[SevenNet-0 (machine-learned potential)] Ti₅SnAs₆ (C2/m, monoclinic): formation energy from the elements = -0.7 eV per atom
[WC+SOC] ZrNbN2 (P-6m2), +1% biaxial strain in the (0001) plane: N(E) within ~0.2 eV of EF = 0.418 states/eV per atom, Fermi-surface average of vF = 4.145 10⁵ m/s
[DFT (PBE)] SnSeTe, two-dimensional crystal, at the lattice parameters of MoSeTe (remark: doubtful): work function Φ = 5.4 eV
[DFT (PBEsol)] NbWMo₂ (Pm, monoclinic), biaxial ε∥ = -1%, (001) plane: distance from Mo to its farthest first-shell neighbor = 2.787 Å, out-of-plane strain normal to (001) = 1.052 %
[r2SCAN0] Ba₂TiSnO₆ (Fm-3m, cubic): theoretical minimum vertical band gap = 5.816 eV
[optB88-vdW] MgZn₃S₂Se₂ (P3m1, trigonal), +1% uniaxial strain parallel to [1-100]: directionally averaged hole effective mass (harmonic mean) = 0.460 mₑ
[r2SCAN+D3(BJ)] H₂CdO₂ (P-3m1, trigonal), biaxial ε∥ = -1%, (0001) plane: energy relative to the unstrained structure = 1.152 meV atom⁻¹, average in-plane stress (tensile positive) = -1.576 GPa
[DFT (PBE)] Ag₅CuSn₂ (Pmm2, orthorhombic), -1.2% uniaxial strain parallel to [100]: distance from Sn to its farthest first-shell neighbor = 3.110 Å, average Poisson strain = 0.511 %
[DFT (PBE)] Zr2TiSiO8 (Cmmm): bulk modulus B = 216 GPa
[PBE+D3(BJ)] Al4SeS3 (P3m1): formation energy from the elements = -0.8 eV per atom
[DFT (LDA)] In₃GaSb₄ (P-43m, cubic) (remark: doubtful): lowest Γ-point phonon frequency excluding acoustic modes (imaginary reported as negative) = 41.15 1/cm
[DFT (PBE)] Heusler TiCo2Mn (Fm-3m), +3.6% shear strain between [110] and [001]: magnetic moment = 1.2 Bohr magnetons per atom
[DFT (LDA)] 2H-SiC (P63mc), started as wurtzite (remark: doubtful: it includes the strain energy of another functional's geometry): formation energy from the elements = -0.3 eV per atom; vs measured: SiC (phase not stated): formation enthalpy = -65.3 kJ/mol (298 K)
[SevenNet-0+D3(BJ) (machine-learned potential)] BSbO4 (I-4): bulk modulus B = 35 GPa
[DFT (PBEsol)] Ti₂CrFe (P4/mmm, tetragonal), at the lattice parameters of V₂CrFe: average nearest-neighbor distance = 2.462 Å, mean Ti-site bond distance (CN = 8) = 2.468 Å
[vdW-DF2] Sn₄S₃Se₂Te₃ (Pm, monoclinic), -3.6% uniaxial strain parallel to [010] (remark: doubtful: it includes the strain energy of another functional's geometry): energy relative to the unstrained structure = 25.38 meV atom⁻¹